NbIBr2Cl [C2/m] / r²SCAN+rVV10 / lattice thermal conductivity along the a axis at 300 K from the Boltzmann transport equation with r2SCAN 0.63 W/(m·K) / lattice thermal cond. κ_latt ∥ b (T = 300 K, r2SCAN, Boltzmann eq.) 3.43 W/(m·K) / κph ∥ c (300 K, BTE, r2SCAN) 0.62 W/(m·K) / phonon MFP at 50% of cumulative κL at 300 K from the Boltzmann transport equation with r2SCAN 12.7 nm / isotropic average of the lattice thermal conductivity tensor at 300 K without isotopic disorder (phonon Boltzmann equation, r2SCAN meta-GGA) 1.57 W/(m·K) / 4-phonon to total scattering rate ratio for heat-carrying modes (phonon BTE, r2SCAN, 300 K) 18.4 %